Calculated properties

* bare W(110) vs. amorphous Si3N4 (4.3 nm⁻² NH2, 4.3 nm⁻² NH), initial uptake of Si2Cl6 with no inhibitor, 10 Pa precursor partial pressure: transition-state theory on optB88-vdW//r2SCAN+rVV10 (no better than guessing on published processes) (remark: r2SCAN+rVV10 missed its lab check on sticking probabilities; first steps on ideal surfaces, not a film's selectivity; one patch of a glass that a learned potential made; the slab has a lower form; this approach missed its lab check on selectivity) log10 of the uptake rate on W(110) over that on Si3N4 (250 °C) 0.5, log10 of the uptake rate on W(110) over that on Si3N4 (400 °C) 0.9, log10 of the uptake rate on W(110) over that on Si3N4 (550 °C) 1.0